At the PBE0-D3(BJ)//ωB97X-D3(BJ) level, the gas-phase dissociation B(CH2SiMe3)Cl2 → B(CH2SiMe3)Cl + Cl (remark: not checked against measurements) shows a bond dissociation energy at 0 K of 5.15 eV.

According to ωB97M-V without VV10//ωB97X-D3(BJ), gaseous Zr(GeH3)Cl3 (name: trichloro(germyl)zirconium) has a dipole moment of 0.70 D.

According to ωB97M(2) with measured sublimation enthalpies, the reaction Rh(EtCp)(CO)2(g) → Rh(s) + cyclo[C(CHCH3)CHCHCHCH](g) + 2 CO(g) + 1/2 H2(g) (remark: the same calculation in ωB97M-V missed its lab check) has a reaction enthalpy at 298 K of 2.21 eV.

According to CCSD(T)//ωB97X-D3(BJ), the gas-phase dissociative electron attachment e⁻ + SiMeF → SiF⁻ + CH3 (remark: not checked against measurements) has a thermochemical threshold energy at 0 K of 2.37 eV.